DFT results

According to r2SCAN+U, Lu2NiTiO6 (R-3, rhombohedral) has an E(VB) − E(VB−1) in the spin channel of the valence-band maximum of 0.12 eV.